DFT results

KBa4Be2Ti2B6O18ICl2 (P42nm) | r2SCAN | energy of formation -2.90 eV per atom
HgCd₂ZnSe₄ (P-42m) | r²SCAN+rVV10 | energy of formation -0.62 eV per atom
MoO₃ (Cc) | r²SCAN+U | energy of formation -1.89 eV per atom [experiment: MoO3 (Pnma): formation enthalpy -770 kJ/mol (298 K)]
Ga5N4 (P3m1) | r2SCAN | energy of formation -0.48 eV per atom
Ba2YAlO5 (P21/c) | r2SCAN | energy of formation -3.36 eV per atom
KOsCl₆ (R-3) | r²SCAN+rVV10 | energy of formation -1.14 eV per atom
BaCu₂O₄ (Cmmm) | r²SCAN+U | energy of formation -1.41 eV per atom
V₂NH (P-3m1) | PBEsol | energy of formation -0.83 eV per atom
TiV₂O₇ (R-3) | r²SCAN+U | energy of formation -2.61 eV per atom
Zn₂Sn₂Sb₃As (C2) | r²SCAN+rVV10 | energy of formation -0.11 eV per atom
MnFe₃Ge₂ (P2₁/m) | r2SCAN | energy of formation -0.01 eV per atom
AlNb₃O₆ (P6₃22) | HSE06 | energy of formation -2.58 eV per atom
Zn₂GaAl (R-3m) | r²SCAN+rVV10 | energy of formation 0.05 eV per atom
HfTiGe4 (F222) | r2SCAN | energy of formation -0.40 eV per atom
Mg₂Zr₃N₅ (I4/mmm) | r²SCAN+rVV10 | energy of formation -1.74 eV per atom
V₂OF₉ (Cm) | r²SCAN+U+rVV10 | energy of formation -2.60 eV per atom
Tl₂InGaTe₄ (C2/c) | r²SCAN+rVV10 | energy of formation -0.41 eV per atom
K3WN3 (Cmcm) | r2SCAN | energy of formation -0.59 eV per atom
(NO)(PF6) (R3) | r²SCAN+rVV10 | energy of formation -2.14 eV per atom
Pa2AlGe5 (P4/mmm) | r2SCAN | energy of formation -0.41 eV per atom
CdZn₂TeIBr₃ (P3m1) | r2SCAN | energy of formation -0.73 eV per atom
CsBaBi₂O₆ (Fm-3m) | r²SCAN+rVV10 | energy of formation -1.68 eV per atom
ZnIrTe (F-43m) | r²SCAN+rVV10 | energy of formation -0.09 eV per atom
DyScSb₂ (R-3m) | r2SCAN | energy of formation -1.24 eV per atom
Be3SiAs2Te2 (Cmm2) | r2SCAN | energy of formation -0.29 eV per atom
Ba₆Gd₂Te₃O₁₈ (P-3) | r2SCAN | energy of formation -2.60 eV per atom
MgMn₂Se₂S (P3m1) | r2SCAN | energy of formation -1.17 eV per atom
Ag₂NbSbO₆ (R3) | r2SCAN | energy of formation -1.57 eV per atom
PbNb₄O₆ (P4/mmm) | r2SCAN | energy of formation -2.22 eV per atom
KNa₅V₂O₂S₆ (P2₁/m) | HSE06 | energy of formation -1.48 eV per atom
MgZn2O3 (Cmc21) | r2SCAN | energy of formation -2.05 eV per atom
In₂SnS (I-42d) | HSE06 | energy of formation -0.25 eV per atom